Simulation summary

## Mn2ZnO6 (P-31m, No. 162)
PET-OMat-S (machine-learned potential) results
atomic volume: 10 A^3/atom

## NiCu2In (P4/mmm, No. 123), neutral antisite nickel on the copper sublattice, vs. pure elements, 32 atoms/cell
DFT-HSE06 results
remark: doubtful: it includes the strain energy of another functional's geometry
defect formation enthalpy ΔHf: -0.1 eV

## Pd12InSb3 (P4/mmm, No. 123), neutral antisite indium on the palladium sublattice (site 4 of 5), calculated in a cell of 32 atoms
DFT-r2SCAN results
average nearest-neighbor outward relaxation at the defect site: 0.052 Å
maximum change in position of a host atom: 0.265 Å

## Nb8Pt(100) surface (I4/mmm, No. 139), 9.7 Å slab
DFT-r2SCAN results
mean nearest-neighbor separation: 2.725 Å
slab thickness between the outermost nuclei: 7.926 Å
minimum interatomic distance: 2.562 Å

## KRbMnF5 (Pmmm, No. 47)
rSCAN results
maximum local spin moment: 3.680 μ_B

## copper germanium sulfide(010) surface (Fdd2, No. 43), 5.6 Å slab
DFT-r2SCAN results
mean nearest-neighbor separation: 2.220 Å
slab thickness between the outermost nuclei: 4.139 Å
minimum interatomic distance: 2.178 Å

## Rb2CdNiF6 (Fm-3m, No. 225), neutral antisite cadmium on the nickel sublattice, calculated in a cell of 40 atoms
GW (G₀W₀@r2SCAN) results
remark: not the ground state; doubtful
theoretical largest spacing between adjacent energy levels near the Fermi level: 5.530 eV
theoretical energy of the lowest unoccupied state relative to the highest occupied state: 5.530 eV

## NbO (Pm-3m), W substituting for Nb, 16.7% W
BEEF-vdW results
DOS within ~0.4 eV of EF: 0.502 states/eV per atom